Calculated properties

formula & symmetry & case & functional & remark & result \\
\hline
β-Si3N4(0001) with 6.0 NH2 and 6.0 NH per nm² & - & reaction N-H* + AlCl3 → N-AlCl2* + HCl (first ligand exchange), 1.50 nm² cell & transition-state theory on ωB97M-V//r2SCAN+rVV10 with a CCSD(T) cluster correction & r2SCAN+rVV10 missed its lab check on barriers; the products lie above the transition state; the saddle may be that of another motion & log10(k/s⁻¹) from the adsorbed state at 100 °C -4.6; log10(k/s⁻¹) from the adsorbed state at 200 °C -0.9; log10(k/s⁻¹) from the adsorbed state at 300 °C 1.6; log10(k/s⁻¹) from the adsorbed state at 400 °C 3.3 \\
α-aluminum(III) oxide & - & As$_{\mathrm{Al}}$, charge +1, spin 1/2, about C3 symmetry, nucleus: Al with 6 O at 1.85 to 1.97 Å, 3.54 Å from the atom with the most spin, mean of 3 alike & HSE06 & this charge is never the stable one & N↑ − N↓ in the atom's Voronoi cell 0.002 electrons; p-projected spin magnetization within the atom's PAW sphere 0.001 electrons; d-orbital spin population in the atom's PAW sphere 0.001 electrons \\
the gas-phase reaction CrBr2 → CrBr + Br & - & - & ωB97M-V//PBE0-D3(BJ) & - & reaction enthalpy for bond cleavage at 298 K 296.3 kJ/mol; ΔG$_{rxn}$ at 298 K and 1 bar 263 kJ/mol; ΔG$_{rxn}$ at 500 K and 1 bar 240 kJ/mol; ΔG$_{rxn}$ at 700 K and 1 bar 216 kJ/mol \\
gas-phase reaction SnH2Br2 → SnH2Br + Br & - & - & a collision-limit estimate on ωB97M(2)//PBE0-D3(BJ) & not checked against measurements & maximum possible log10 k∞ at 200 °C, k∞ in s⁻¹ -19.2; maximum possible log10 k∞ at 300 °C, k∞ in s⁻¹ -12.9; maximum possible log10 k∞ at 400 °C, k∞ in s⁻¹ -8.5 \\
fourth intermediate in the aqueous cleavage of the Si-N bond of Si(NH2)2F-NHSiH3 (a cluster model of silicon nitride) by F⁻ & - & 4 further explicit waters, etchant at 1 mol/L, associative path; at this point: adduct & B3LYP-D4/C-PCM & - & distance between the central Si and the leaving N 2.026 Å; length of the new Si-O bond 1.745 Å; entering group–reaction centre–leaving group bond angle 91 degrees \\
adsorbate-free Cu (111) facet & - & surface Cu atom (bonded to 9 Cu, and to C of the adsorbate; 0.1 Å above the adsorbate-free surface's top heavy atom; one of 2 alike) beside the adsorbed product of the step RuCp2 → Ru(C5H5)* + C5H5*, at a coverage of 1.14/nm² & r2SCAN ΔSCF on r2SCAN+rVV10 geometries & its lab check passed, but had no case like this; the product may have lower forms & Cu 2p3/2 BE (vs. E$_F$, one-point calibration to experiment) 932.77 eV; Cu 2p3/2 binding energy shift relative to the substrate peak -0.03 eV; Cu 2p3/2 BE shift from the substrate line (initial-state part only) -0.10 eV; final-state relaxation term in BE(Cu 2p3/2) − BE(substrate Cu 2p3/2) 0.07 eV \\
SiI adsorbed on Si-terminated CoSi2(111) & - & - & r2SCAN+rVV10//rev-vdW-DF2 & the same calculation in rev-vdW-DF2 missed its lab check & formation energy relative to SiH$_4$(g), HI(g) and H$_2$(g) -1.84 eV \\
PdTa & P4/nmm & - & PBEsol + Boltzmann transport with electron-phonon scattering & the same calculation in r2SCAN missed its lab check & ρ$_{ph}$ along the a axis at 295 K 12.9 μΩ·cm; ρ$_{ph}$ along the c axis at 295 K 24.2 μΩ·cm; phonon-limited resistivity 3/Tr(σ) at 295 K 15.3 μΩ·cm; electron mean free path at 295 K, ρλ/ρ$_{ph}$ 7.52 nm \\